AlInGaAs<sub>3</sub> (P1) was studied in PBEsol+D3(BJ) (remark: doubtful: it includes the strain energy of another functional's geometry), where its enthalpy of mixing ΔH<sub>mix</sub> from the Cc end members In<sub>2</sub>GaAs<sub>3</sub> and Al<sub>2</sub>GaAs<sub>3</sub> equals 0.545 meV atom⁻¹.